Q: What does PBEsol ΔSCF on r²SCAN+rVV10 geometries give for an N atom (bonded to 2 C and Hf; N-C 1.45 to 1.46 Å, N-Hf 2.06 Å) of intact adsorbed Hf(NEtMe)4 on bare Cu(111) surface (at a coverage of 0.67/nm²) (remark: not checked against measurements; the hole is probably overscreened in this small cell; a charge-transfer final state, so the main line may lie higher)?
A: The core-level N 1s binding-energy shift (relative to N bonded to 2 C and Hf in gaseous Hf(NEtMe)4, after adding the adsorbate-free surface's work function) is 0.04 eV.

Task: estimate the HISS result for tantalum replacing hafnium paired with nitrogen replacing oxygen in monoclinic HfO2 (O site surrounded by 4 Hf atoms averaging 2.20 Å away, m_tot(q = 0) = 0 μB, m_tot(q = -1) = 1 μB) (remark: such barriers missed their lab check, and real ones can be far lower).
Answer: Marcus capture barrier (electron capture at charge 0) 0.00 eV

Q: What does a mean-field microkinetic model on r²SCAN+rVV10//rev-vdW-DF2 (worse than guessing on published processes) give for Mo(EtBz)2 → O3 → H2 thermal ALD of Mo on Mo(321) (doses: 10 Pa for 2 s then 100 Pa for 10 s then 100 Pa for 10 s, with 5 s purges, PhEt: ethylbenzene) (remark: this model missed its lab check; every site acts as a step edge in the model; the precursor already loosens a ligand as it lands; the model has no sink for the precursor's carbon, so any that stays limits growth; saturation is unsure, as dense layers rebuild the surface; no growth of Mo, with solid MoO2 favoured; that may be false, as this functional puts deposition too far uphill; the lack of growth may be false, as a ligand can't leave in the model)?
A: The net Mo growth per cycle (100 °C) is 0.00 atoms/nm², the net Mo growth per cycle (200 °C) is 0.00 atoms/nm² and the net Mo growth per cycle (300 °C) is 0.00 atoms/nm².

Q: What does r²SCAN+rVV10 give for the band of the C-C stretch of CH3 bonded to C (mixed with the C-C stretch of CH2 bonded to C and Si; one mode per cell) at the reacting site after the step O-H* + Si(nPr)Cl3 → O-Si(nPr)Cl2* + HCl on amorphous SiO2 with 4.1 OH/nm² (1.5 nm² supercell) (remark: such values missed their lab check in r2SCAN+rVV10; one small patch, and a learned potential made the glass; the product may have lower forms)?
A: The harmonic wavenumber is 1044 cm-1 and the harmonic wavenumber with D in place of H is 862 cm-1.

Q: What does PBE0-D3(BJ)/SMD//B3LYP-D4 give for Si-Si bond cleavage in Si(SiH3)F2-SiH3 (a cluster model of silicon) by F⁻ in aqueous solution (+1 explicit H2O, [etchant] = 1 M, associative route) (remark: this method missed its lab check; rough, as its top isn't a saddle; with so few waters the barrier may be far off)?
A: The Gibbs energy barrier at 25 °C (largest rise from the reactants or any minimum reached first) is 67.7 kJ/mol and the log10 of the Eyring rate per bond in s⁻¹ (25 °C, 1 mol/L of etchant) is 0.9.

Task: estimate the HSE06 on r²SCAN geometries result for an O atom (bonded to 1 In and 3 Zn; 3.37 Å from the defect) at interstitial H (charge +1; as a hydroxyl; nearest metals Zn at 2.5 Å, In at 2.6 Å, In at 2.6 Å, In at 2.7 Å and In at 3.1 Å) in amorphous In-Zn mixed oxide with a molar In-to-Zn ratio of 1:1 (remark: such values missed their lab check; a learned potential made the glass; includes a lasting rearrangement of the glass).
Answer: quadrupole coupling C_Q of ¹⁷O 2.28 MHz

Task: estimate the PBEsol on HSE06 geometries result for a phosphorus monovacancy paired with tellurium replacing phosphorus in cubic GaP (charge +1, spin 1/2, about C1 symmetry, nucleus: P with 4 Ga at 2.35 to 2.38 Å, 2.38 Å from the atom with the most spin) (remark: this charge is never the stable one; the isotropic part lacks core polarization; in a test radical the isotropic part was over 25% off the all-electron value).
Answer: isotropic ³¹P hyperfine coupling a 76.7 MHz and axial ³¹P hyperfine coupling b (A∥ = a + 2b) 13.5 MHz

Task: estimate the r²SCAN on HSE06 geometries result for a nitrogen monovacancy paired with magnesium replacing boron in BN (space group F-43m) (charge +1, spin 1/2, about C3v symmetry, nucleus: B with 4 N at 1.55 to 1.57 Å, 2.58 Å from the atom with the most spin, mean of 3 alike) (remark: the sign means little, as η is near 1).
Answer: quadrupole coupling eQVzz/h of ¹¹B -0.34 MHz

Q: What does rev-vdW-DF2 give for COOH_ad on the rhodium (111) facet already bearing Cp ligands at a surface density of 1.3 nm⁻² (1.57 nm² surface supercell) (remark: this method missed its lab check on clean surfaces; the clean surface's cell may differ in width)?
A: The change in adsorption energy from the clean surface (positive if weaker) is -0.07 eV.

Q: What does HSE06 hybrid DFT give for copper replacing zirconium in ordered Hf0.5Zr0.5O2 (space group P-1) (alloy with an ordered atomic arrangement) (remark: a further charge may be stable; this method missed its lab check)?
A: The highest stable charge is 2 e.

Task: estimate the DFT (PBEsol) result for a kink in the A-type step on the (111) surface of Co (space group Fm-3m) (stepped and kinked (9 7 13) surface, not reconstructed, inter-kink distance = 6.1 Å, terrace width = 8.2 Å, at the Co site coordinated by 8 atoms within 2.94 Å).
Answer: outward displacement from the bulk site (normal to the vicinal surface) -0.08 Å, mean change in its bond lengths from the bulk -1.4 %, centre of its occupied d states (relative to the Fermi level) -2.01 eV and atomic magnetic moment 1.73 μB

Task: estimate the HISS result for an O vacancy near the o-Hf0.5Zr0.5O2(100)/a-Al2O3 interface (5.9 Å into the orthorhombic Hf0.5Zr0.5O2 from interface 1, total charge 0, reaction: among the atoms of the O vacancy + H2, a step that breaks Zr-H and Hf-H and forms Hf-H) (remark: one path at one site in one model; a more direct path may be much lower; a doubtful saddle; no saddle lies above both ends; not checked against measurements).
Answer: energy of the transition state relative to the neutral site alone and H2 in the gas -0.33 eV

Task: estimate the r²SCAN+rVV10//rev-vdW-DF2 result for the bond-breaking step SiBr2CH3* → CH3* + SiBr2* on the Mo/Si-terminated (110) slab of tetragonal MoSi2 (remark: the same calculation in rev-vdW-DF2 missed its lab check).
Answer: activation barrier from the adsorbed reactant 1.56 eV

Q: What does r²SCAN+rVV10 give for a surface Ga atom (bonded to 3 O, and to O of the adsorbate; level with the adsorbate-free surface's top heavy atom) beside reacted AlMe2(OiPr) (split into C4H10AlO (on Ga and O) and CH3 (on Ga)) on bare β-Ga2O3 (010) surface (at a coverage of 0.73/nm²) (remark: the surface is metastable, as it has a lower form; other products may be lower)?
A: The shortest bond length Ga-O is 1.84 Å, the longest bond length Ga-O is 1.87 Å and the bond length Ga-O (to the adsorbate) is 1.87 Å.

Q: What does r2SCAN meta-GGA give for carbon replacing silicon paired with carbon replacing silicon in β-Si3N4 (spin magnetic moments of 1 and 0 μB in charge states +1 and 0, respectively, metastable in charge state +1) (remark: the pair isn't bound at some charges; from an extrapolated curve; such barriers missed their lab check, and real ones can be far lower)?
A: The classical capture barrier from the configuration-coordinate curves (hole capture at charge 0) is 0.09 eV and the Marcus capture barrier (hole capture at charge 0) is 0.10 eV.

Q: What does transition-state theory with Eckart tunneling on PBE0-D3(BJ)//ωB97X-D3(BJ) give for the gas-phase ligand exchange SnCl4 + BBr3 → SnBrCl3 + BBr2Cl (remark: not checked against measurements; part of the path wasn't followed, so the barrier may be higher)?
A: The log10 of the rate constant in cm³ molecule⁻¹ s⁻¹ (100 °C, high-pressure limit) is -20.6, the log10 of the rate constant in cm³ molecule⁻¹ s⁻¹ (200 °C, high-pressure limit) is -19.4, the log10 of the rate constant in cm³ molecule⁻¹ s⁻¹ (300 °C, high-pressure limit) is -18.6 and the log10 of the rate constant in cm³ molecule⁻¹ s⁻¹ (400 °C, high-pressure limit) is -18.0.

Task: estimate the RPBE//rev-vdW-DF2 result for the reaction Ru(chd)(CO)3* → Ru(CO)3* + chd* on Ru(10-15) precovered with 5.9 NH per nm² (1.69 nm² cell, chd: 1,3-cyclohexadiene) (remark: the layer rearranges into a higher form than its reference, and a lower one may exist; the search may have missed a lower arrangement of the layer; the clean surface was searched harder than the layer; DFT didn't follow the whole path; it binds differently on the clean surface; the clean surface's value is doubtful).
Answer: energy of the transition state less that on the clean surface, both relative to the gas 2.12 eV

Task: estimate the BEEF-vdW on rev-vdW-DF2 geometries result for an ordered monolayer of the amine C18H39N (R-NH2 → RNH2*, R = octadecyl) on clean titanium (0001) surface (surface density 5.39 molecules per nm², 2 in each cell) (remark: this kind of calculation missed its lab check; r2SCAN+rVV10's magnetism here may be an artefact; such changes were mostly too negative; without spin, though the layer may be magnetic; its size may be too small, as electrons may leak into the layer).
Answer: change in work function on coating -2.76 eV

Task: estimate the r²SCAN+rVV10 result for the reaction Sn* + 4 F* + 2 PEt3(g) → Sn vacancy + SnF4(PEt3)2(g) at a top Sn atom (originally bonded to 5 O and 1 F) on fluorinated (110) surface of rutile SnO2 bearing 9.3 F atoms per nm² (surface unit cell of 1.29 nm²) (remark: not checked against measurements; sensitive to the slab's thickness).
Answer: overall reaction energy per atom removed 2.90 eV

Q: What does HSE06 hybrid DFT give for a Si vacancy with added 3 H near the interface of Si3N4 on Si(001) (3.8 Å into the Si from interface 1) (remark: one site in one model)?
A: The net spin moment (charge state 0) is 1 μB and the largest Hirshfeld spin of one atom, on Si (charge state 0) is 0.50 μB.

Q: What does DD-r²SCAN give for a vacancy of Ga next to interstitial H in zinc-blende GaAs (space group F-43m) (net spin 2 μB at charge 0 and 1 μB at charge -1) (remark: the spin is unsure; such values missed their lab check)?
A: The vertical emission energy if radiative (electron capture at charge 0) is 1.01 eV and the vertical photoionization energy (hole release from charge 0) is 0.34 eV.

Q: What does CCSD(T)//ωB97X-D3(BJ) give for the homogeneous gas-phase protolytic reaction between In(CH3)I2 and HI producing InI3 and CH4?
A: The reaction enthalpy at 298 K is -142.0 kJ/mol.

Task: estimate the DD-r²SCAN + one-dimensional multiphonon theory with HSE06 coupling result for carbon replacing aluminum in α-Al2O3 (space group R-3c) (overall spin moment 1 μB when the defect charge is 0, 0 μB when it is -1) (remark: it has rearranged away from the named sites; depends on where the coupling is taken; such values missed their lab check badly, and real capture can be far faster).
Answer: direct multiphonon capture cross-section at 300 K (electron capture at charge 0) 9.1e-16 cm²

Task: estimate the r²SCAN+rVV10 result for an isolated Al adatom on Al(111) with 0.25 ML of Pd substituted into the surface layer (remark: this method missed its lab check on metal adatoms; the added element's arrangement is assumed).
Answer: adsorption energy from the free atom (negative if bound) -3.098 eV

Task: estimate the r2SCAN meta-GGA result for an O atom (bonded to 3 In and 1 Ga at 1.96 to 2.28 Å) in amorphous In-Ga oxide (In:Ga = 2:1) (defect-free, quenched sample 4) (remark: such values missed their lab check; a learned potential made the glass).
Answer: quadrupole coupling C_Q of ¹⁷O -2.15 MHz and field-gradient asymmetry η 0.88

Task: estimate the PBEsol on HSE06 geometries result for an interstitial rhodium atom in Si-I (charge +1, spin 1, about Td symmetry, nucleus: Rh with 10 Si at 2.45 to 2.75 Å, part of the defect and with the most spin) (remark: transition-metal guests' couplings missed their lab check; not a gapped ground state in this method; the orbital term is left out, and may be large).
Answer: isotropic ¹⁰³Rh hyperfine coupling a 8.61 MHz and axial ¹⁰³Rh hyperfine coupling b (A∥ = a + 2b) 0.00 MHz

Task: estimate the r2SCAN meta-GGA result for an O atom (bonded to 1 In, 1 Ga and 2 Zn; 3.04 Å from the defect) at an O vacancy holding two H (charge 0; as two H on metals; the missing O was bonded to 1 Ga and 3 Zn; nearest metals Ga at 1.6 Å, Zn at 2.1 Å, Zn at 2.2 Å, Zn at 2.7 Å and Zn at 3.4 Å) in amorphous phase of In-Ga-Zn-O with 1:3:6 cation stoichiometry (remark: not checked against measurements; a learned potential made the glass; with the core hole its sign may differ).
Answer: initial-state O 1s binding-energy shift (relative to its element's mean in the defect-free film) -0.32 eV and initial-state O 1s binding-energy shift (relative to the same atom without the defect) -0.22 eV

Q: What does r²SCAN ΔSCF on r²SCAN+rVV10 geometries give for an O atom (in C3H8AlO2; bonded to C and Al; accepting 2 H bonds from O) of the adsorbed product of the step O-AlMe(OiPr)* + H2O → O-Al(OH)(OiPr)* + CH4 (earlier: AlMe2(OiPr) monomer binds at O-H and loses Me as CH4) on hydroxylated h-La2O3(0001) with 10.0 OH nm⁻² (at a coverage of 0.83/nm²) (remark: not checked against measurements; one of several forms of this termination; the surface is metastable, as it has a lower form; the product may have lower forms; a little less sure, as it converged slowly)?
A: The core-level O 1s binding-energy shift (relative to O bonded to C and Al in gaseous AlMe2(OiPr)) is -1.63 eV and the final-state (screening) part of the O 1s shift (relative to O bonded to C and Al in gaseous AlMe2(OiPr)) is -1.06 eV.

Q: What does DD-PBE0 on HSE06 geometries give for an interstitial beryllium atom paired with lithium replacing gallium in wurtzite GaN (charge +1, spin 1/2, about Cs symmetry, nucleus: N with 1 Li at 1.93 Å and 3 Ga at 1.95 to 2.03 Å, with the most spin)?
A: The isotropic ¹⁴N hyperfine coupling a is 22.1 MHz, the axial ¹⁴N hyperfine coupling b (A∥ = a + 2b) is 33.8 MHz, the quadrupole coupling eQVzz/h of ¹⁴N is 4.03 MHz and the net spin on the atom (in its Voronoi cell) is 0.713 electrons.

Task: estimate the r²SCAN+rVV10 result for a surface N atom (bonded to 3 Al, and to Hf of the adsorbate; 0.1 Å above the adsorbate-free surface's top heavy atom) beside intact adsorbed Hf(NMe2)4 on clean (10-10) surface of AlN (at a coverage of 0.59/nm²) (remark: partly dissociated, with a bond stretched by over 18%).
Answer: shortest bond length N-Al 1.83 Å, longest bond length N-Al 1.97 Å and bond length N-Hf (to the adsorbate) 2.32 Å

Task: estimate the r2SCAN meta-GGA result for substitutional F at the O site in amorphous In2O3 (at an O site with original In–O bond lengths of 2.15, 2.17, 2.20 and 2.33 Å) (remark: a learned potential made the glass; not checked against measurements; one site in one model).
Answer: Fermi level, counted upwards from the conduction band minimum, at which the ion takes two electrons and parts into a neutral O vacancy and a distant ion (charge +1) 1.16 eV

Task: estimate the optB86b-vdW on r²SCAN geometries result for vacancy-mediated migration of platinum in Ti2AlN (space group P6_3/mmc) (occupying the Al lattice site, associated with a missing Al atom) (remark: the same calculation in r2SCAN missed its lab check; diffusion in real samples may be far faster).
Answer: activation energy of diffusion with equilibrium vacancies (against bulk Al) 3.91 eV